Calculated properties

1. MnPt$_{5}$ (C2/m): r2SCAN magnetic moment per atom 0.00 μ_B/atom
2. LuSc$_{2}$ (Cmcm): r2SCAN+rVV10 magnetic moment per atom 0.65 μ_B/atom
3. Ba$_{3}$Sc$_{2}$O$_{5}$Se (P4/mmm): r2SCAN magnetic moment per atom 0.00 μ_B/atom
4. full-Heusler ScAu$_{2}$Al: r2SCAN magnetic moment per atom 0.00 μ_B/atom
5. NiGaSn (Cmce): r2SCAN magnetic moment per atom 0.00 μ_B/atom
6. LiYB (Cmcm): r2SCAN magnetic moment per atom 0.00 μ_B/atom
7. molybdenum(IV) selenide (P6$_{3}$/mmc): HSE06+D3 magnetic moment per atom 0.00 μ_B/atom
8. Mg$_{2}$SiSe$_{4}$ (I-4): r2SCAN magnetic moment per atom 0.00 μ_B/atom
9. Na$_{3}$Ca$_{2}$SbS$_{6}$ (C2/m): r2SCAN magnetic moment per atom 0.00 μ_B/atom
10. Hf$_{4}$Co$_{2}$Cd$_{5}$ (P2/m): BEEF-vdW magnetic moment per atom 0.00 μ_B/atom
11. Sr$_{2}$RhC$_{2}$ (P-3m1): r2SCAN (remark: the magnetic order is undecided) magnetic moment per atom 0.03 μ_B/atom
12. Cr$_{2}$MnFeAl$_{2}$ (P4mm): r2SCAN magnetic moment per atom 1.07 μ_B/atom
13. Mg$_{32}$Pt$_{16}$GaSn$_{15}$ (Fmm2): r2SCAN magnetic moment per atom 0.00 μ_B/atom
14. Tb$_{2}$AgSi$_{3}$ (Fmmm): r2SCAN (remark: 4f moments left out) magnetic moment per atom 0.00 μ_B/atom
15. KWSbO6 (Ima2): r2SCAN magnetic moment per atom 0.00 μ_B/atom
16. Mg$_{2}$Mn$_{2}$Nb$_{2}$O$_{9}$ (P-3c1): HSE06 magnetic moment per atom 0.00 μ_B/atom
17. thorium monophosphide (Fm-3m): PBEsol magnetic moment per atom 0.00 μ_B/atom
18. double perovskite lanthanum zinc titanate: HSEsol magnetic moment per atom 0.00 μ_B/atom
19. quadruple perovskite CaCu$_{3}$Mn$_{4}$O$_{12}$: r2SCAN magnetic moment per atom 0.45 μ_B/atom
20. Mo$_{4}$GaAlC$_{2}$ (P-6m2): r2SCAN magnetic moment per atom 0.00 μ_B/atom
21. Na2MgSnTe4 (C2): r2SCAN+rVV10 magnetic moment per atom 0.00 μ_B/atom
22. CoGa$_{3}$(NO$_{2}$)$_{4}$(NO$_{3}$)$_{16}$ (C2): r2SCAN+rVV10 magnetic moment per atom 0.00 μ_B/atom
23. Zn$_{5}$SeS$_{4}$ (I-4m2): HSE06+D3 magnetic moment per atom 0.00 μ_B/atom
24. Sr$_{3}$Mn$_{2}$O$_{6}$ (I4/mmm): r2SCAN magnetic moment per atom 0.00 μ_B/atom